Computed values

Compound	Space group	Functional	Result
Sc3CoGe3	C2/m, No. 12	r²SCAN	mean Bader basin volume (Sc) 11.8 Å³; mean Bader basin volume (Co) 15.4 Å³; mean Bader basin volume (Ge) 24.1 Å³
CoAuGe2	R-3m, No. 166	r²SCAN	formation energy 0.09 eV per atom
BaSr5Mg6	Cmmm, No. 65	r²SCAN	wavelength (dip in reflectance) 660 nm; reflectance (dip in reflectance) 51 %
FeNi5Al2	Pbam, No. 55	r²SCAN	site moments (Fe) 2.91 μB; site moments (Al) -0.04 μB
Hf2ZrGa4	I4/mmm	r²SCAN	interband ε2 (0.5 eV) 36; interband ε2 (0.75 eV) 16; interband ε2 (1 eV) 15; interband ε2 (1.25 eV) 18; interband ε2 (1.5 eV) 16; interband ε2 (2 eV) 21
NaTlTiCl6	P312, No. 149	r2SCAN+rVV10	mean Bader basin volume (Na) 9.0 Å³; mean Bader basin volume (Tl) 32.0 Å³; mean Bader basin volume (Ti) 8.3 Å³; mean Bader basin volume (Cl) 32.6 Å³
K2ScPaS4	P2/m, No. 10	r²SCAN	nearest neighbours (Sc–S) 2.66 Å; nearest neighbours (Pa–S) 2.76 Å; nearest neighbours (K–S) 3.11 Å
Ta3Ga2	P4/mbm, No. 127	r²SCAN	nearest neighbours (Ga–Ga) 2.44 Å; nearest neighbours (Ta–Ga) 2.60 Å